Formula & Space group & System & Method & N(E) within ~0.2 eV of E$_F$ [states/eV per atom] & Average band velocity magnitude at E$_F$ [10⁵ m/s] & Highest spin moment of any atom [Bohr magnetons] \\
\hline
GaNiP & F$\bar{4}$3m, no. 216 & on the lattice of NiAlP & SOGGA11 & 0.315 & 5.804 & 0.000 \\